initially clean Cu(111) with 13.7 Br atoms added per nm², recoil ejection of CuBr from the surface, outward normal recoil on the CuBr moiety as a whole, bridging ligands shared with neighbours included, surface coordination 3 Cu-Br/1 Br-Cu, Cu 1.39 Å down from the highest atom, 0.66 nm² surface cell, 0 K by r2SCAN => mean length of its Cu-Br bonds to the surface (before the kick) 2.50 Å, length of its Br-Cu bond to the surface (before the kick) 2.33 Å, Cu-Br bond length within the group (before the kick) 2.33 Å, total Bader charge of the group (before the kick) 0.17 e, Bader charge of the kicked Cu (before the kick) 0.61 e, mean Bader charge of the Br bonded to it (before the kick) -0.44 e
the gas-phase ion-pair formation e⁻ + Cr(CO)4(SMe2) → Cr(CO)4⁻ + Me2S⁺ + e⁻ by PBE0-D3(BJ)//ωB97X-D3(BJ) (remark: not checked against measurements) => thermochemical threshold energy at 0 K 8.20 eV
α-quartz GeO2 (P3121), Hf on Ge's site next to N on O's site, charge +1, spin 1, about C1 symmetry, nucleus: N with 1 Ge at 1.90 Å and 1 Hf at 2.35 Å, part of the defect and with the most spin by HSE06 => principal ¹⁴N hyperfine value (smallest in size) -21.7 MHz, principal ¹⁴N hyperfine value (middle in size) 44.8 MHz, principal ¹⁴N hyperfine value (largest in size) 45.4 MHz, core-polarization part of the isotropic ¹⁴N hyperfine coupling -45.3 MHz
a free-standing (101) film of 8 cation layers cut from polar orthorhombic (Pca21) HfO2, polar axis c, with 2 × (O replaced by 2 F) on each face per 36 Å² cell by r2SCAN on r2SCAN+rVV10 geometries (remark: not checked against measurements; includes the effect of the field from its faces' net charge; the bare film is only metastable; it may have no barrier to the lower form; only metastable) => energy change from the bare film (per O replaced by 2 F, taking up HF and giving off H2O, negative if favorable) -2.707 eV
(2×1)-reconstructed Si(100) surface with each dimer capped by one OH and one H and all OH on the same side of the row, band of the skeletal bend at Mo bonded to four O (mixed with the motion of the slab's own bonds; one mode per cell) at the reacting site after the step O-H* + O-MoO2Cl* → (O)2MoO2* + HCl (earlier: MoO2Cl2 binds at O-H and loses Cl as HCl), slab model with a cell area of 1.2 nm² by PBEsol (remark: not checked against measurements; the product may have lower forms; less sure, as it couples to atoms that were held) => infrared intensity (per cell, field normal to the surface) 0.0 km/mol
amorphous In-Ga oxide (In:Ga = 3:1), O atom (bonded to 3 In and 1 Ga; 3.88 Å from the defect) at interstitial H (charge -1; as H on metal; nearest metals Ga at 1.7 Å, In at 2.0 Å, Ga at 2.6 Å, In at 3.6 Å and Ga at 3.7 Å) by r2SCAN (remark: not checked against measurements; a learned potential made the glass; usually not the lowest form at this charge; without the cell's charged background, about 0.2 eV higher per unit of positive charge; with the core hole its sign may differ) => initial-state O 1s binding-energy shift (relative to its element's mean in the defect-free film) -0.26 eV, initial-state O 1s binding-energy shift (relative to the same atom without the defect) -0.01 eV
SiMe3(NHSiMe3) adsorbed on fluorinated anatase TiO2(101), with 5.2 terminal F and 5.2 bridging F per nm², coverage 0.86 per nm², intact by rev-vdW-DF2//r2SCAN+rVV10 (remark: not checked against measurements; the gap nearly closes, so it's sensitive to the cell and method) => adsorption energy (negative if bound) -0.68 eV
H-covered In₀.₅Ga₀.₅P(001) (2×2), band of the P-H stretch of PH bonded to Ga, In and P (one mode per cell) at the reacting site before the step Zn(CH3)2(g) + H* → ZnCH3* + CH4(g) (at a surface P atom; with one H on each dimer), slab model with a cell area of 1.3 nm² by rev-vdW-DF2 => mean length of the stretching bonds 1.427 Å
Si0.5Ge0.5(100)-(2×1), with one Cl on each dimer atom, C atom (bonded to H, N and C; one of 2 alike) of intact adsorbed pyridine, coverage 0.82 per nm² by PBEsol ΔSCF on r2SCAN+rVV10 geometries (remark: one random arrangement of the alloy; a bond of the surface opens; less sure, as electrons probably drifted into a level that the hole pulls down) => core-level C 1s binding energy (from the vacuum level of the adsorbate-free surface, calibrated to one measured line) 291.79 eV
gas-phase dissociative ionization e⁻ + Mo(NtBu)(OH) → Mo(NtBu)⁺ + OH + 2 e⁻ by CCSD(T)//ωB97X-D3(BJ) (remark: not checked against measurements; some of this molecule's thresholds have a large triples correction) => thermochemical threshold energy at 0 K 11.07 eV
BAs (F-43m) with a substitutional tellurium concentration of 2.3×10²¹ cm⁻³ (6.25% of the arsenic sublattice), neutral dopants arranged periodically, cell fixed to the undoped r2SCAN cell by r2SCAN (remark: the same calculation in HSE06 missed its lab check) => change from spin-orbit coupling in the optical effective mass (undoped host with as many electrons in rigid bands) 0.0 %
elementary step CH₃CH(CH₃)OH* → CH₃CH(CH₃)O* + H* on O-covered Mo(110) with 10.7 preadsorbed O atoms per nm², periodic surface cell of 1.12 square nanometres by harmonic transition-state theory on r2SCAN+rVV10//rev-vdW-DF2 (remark: the same calculation in rev-vdW-DF2 missed its lab check on clean surfaces' barriers; the layer has a lower arrangement that the search missed; may be too fast, as any rise to the separated fragments isn't counted) => log10 of the forward rate constant in s⁻¹ (200 °C) 6.8, log10 of the forward rate constant in s⁻¹ (300 °C) 7.9, log10 of the forward rate constant in s⁻¹ (400 °C) 8.7
gaseous HfBr(NMe2)2, name: bromobis(dimethylamido)hafnium by G0W0@ωB97X-D3(BJ)//ωB97X-D3(BJ) (remark: not checked against measurements) => binding energy of occupied level 1 (counted from the highest, with levels of like energy grouped) 6.2 eV, binding energy of occupied level 2 (counted from the highest, with levels of like energy grouped) 8.7 eV, binding energy of occupied level 3 (counted from the highest, with levels of like energy grouped) 8.9 eV, binding energy of occupied level 4 (counted from the highest, with levels of like energy grouped) 10.2 eV, binding energy of occupied level 5 (counted from the highest, with levels of like energy grouped) 10.4 eV, binding energy of occupied level 6 (counted from the highest, with levels of like energy grouped) 11.1 eV
initially bare Cu2O(111), after adsorbing 7.3 HCl per nm², reaction HCl(g) → HCl(surface, split or whole), 1.24 nm² cell by RPA@PBEsol//r2SCAN+rVV10 (remark: not checked against measurements; a rebuilt layer, which a real surface needn't reach) => mean reaction energy (from zero up to this coverage) -1.39 eV
B on Si's site with added H near the interface of SiO2 on the polar faces of 4H-SiC, 3.7 Å into the 4H-SiC from interface 1, the Si face, (0001), of 4H-SiC against SiO2 by TASK (remark: one site in one model; shallow levels aren't counted) => stable charge across the gap of 4H-SiC 0.00 e
β-Si3N4(0001) with 6.0 NH2 and 6.0 NH per nm², reaction Fe(CO)5 → Fe(CO)4* + CO (neutral ligand's displacement), 1.50 nm² cell by transition-state theory on r2SCAN+rVV10 (remark: not checked against measurements) => log10 of the rate constant of crossing the barrier in s⁻¹ (from the adsorbed state, 300 °C) -0.4, log10 of the rate constant of crossing the barrier in s⁻¹ (from the adsorbed state, 400 °C) 1.6
the reaction MoO(OH)Br2* → MoOBr2* + OH* on Si-terminated Mo5Si3(110) by RPBE//rev-vdW-DF2 => activation barrier from the adsorbed reactant 0.22 eV
single Rh adatom on bare α-quartz SiO₂(0001), closed by siloxane bridges by r2SCAN+rVV10 (remark: this method missed its lab check on barriers; the search for paths was incomplete; the adatom is metastable, as it's lower once it enters or rearranges the surface; it may sink or react before it hops; a lower route may have been missed; assumes that the spin changes freely along the path; functionals disagree on its spin) => hopping diffusion barrier in the easiest direction 0.200 eV, hopping diffusion barrier in the second easiest direction 0.209 eV
glassy InGaZnO₄, reaction Ga-O + HBr → Ga-Br + H-O of one molecule with one Ga-O bond, final state for a typical Ga–O bond (1.84 Å), Ga coordinated by 4 O, leaving O coordinated by 2 Ga and 1 Zn, angles to the bond 118° and 122° by r2SCAN+rVV10 (remark: a learned potential made the glass; other bonds change too; the molecule falls apart with no barrier; the attacked bond doesn't fully break) => Bader charge of the attacked Ga 1.83 e, Bader charge of the leaving O -1.30 e, Bader charge of the molecule's Br -0.56 e, Bader charge of the transferred H 0.64 e
2H-AlN, hafnium-zirconium pair (HfAl–ZrAl), charge 0, spin 1, about Cs symmetry, nucleus: Al with 4 N at 1.85 to 1.89 Å, 3.23 Å from the atom with the most spin, mean of 2 alike by DD-PBE0 on HSE06 geometries (remark: the ground state is unsure; the isotropic part lacks core polarization) => isotropic ²⁷Al hyperfine coupling a 11.6 MHz, axial ²⁷Al hyperfine coupling b (A∥ = a + 2b) 0.80 MHz
bromine-passivated Ge(100)-2×1 surface with one bromine atom on each dimer atom, etch step (*Ge)2(*GeBr)GeBr + H2O(g) → (*Ge)2(*GeBr)Ge(OH) + HBr(g) (H2O replacing Br), lateral cell size: 1.28 nm² by HSE06-D3(BJ)//r2SCAN+rVV10 (remark: r2SCAN+rVV10 missed its lab check on barriers) => activation barrier (from the adsorbed state) 1.23 eV, transition-state energy (relative to the separated reactants) 0.80 eV, reverse barrier (from the adsorbed products) 0.25 eV, overall barrier (largest rise from any state to a later one, desorption included) 1.30 eV
rutile GeO₂:F (P42/mnm) with F_O on 3.12% of O sites, 2.2×10²¹ cm⁻³, periodic neutral impurities, r2SCAN lattice of the undoped host, spin-orbit coupling neglected by r2SCAN (remark: not checked against measurements) => Fermi level above the conduction band edge (undoped host with as many electrons in rigid bands) 1.567 eV, density of states at the Fermi level (undoped host with as many electrons in rigid bands) 3e+21 per eV per cm³
LaCl₃ (10-10), ligand transfer Cl* + Hacac → acac* + HCl, which hands acac to a top La atom (originally bonded to 8 Cl), in-plane supercell area: 1.96 nm2 by transition-state theory on r2SCAN+rVV10 (remark: this method missed its lab check on barriers; a lower path may exist; the products lie above the transition state) => log10 of the rate of crossing the barrier in s⁻¹ (from the gas at 1 Torr, per free site, 350 °C) 4.0, log10 of the rate constant of crossing the barrier in s⁻¹ (from the adsorbed state, 150 °C) 4.2, log10 of the rate constant of crossing the barrier in s⁻¹ (from the adsorbed state, 250 °C) 6.0, log10 of the rate constant of crossing the barrier in s⁻¹ (from the adsorbed state, 350 °C) 7.2
SiC (P6₃mc), Li_i at the C-terminated core of the 30° Shockley partial of a basal-plane dislocation, 4H polytype, Burgers vector 1/3⟨1-100⟩, line along ⟨11-20⟩, glide plane (0001), core structure: glide set, with its core atoms paired along the line, one defect per 12.3 Å of line by HSE06 on r2SCAN geometries (remark: the same calculation in r2SCAN missed its lab check in Si) => binding energy to the dislocation (positive if they attract, Fermi level 0.46 eV above the valence band) 0.50 eV, binding energy to the dislocation (positive if they attract, Fermi level 2.39 eV above the valence band) 1.91 eV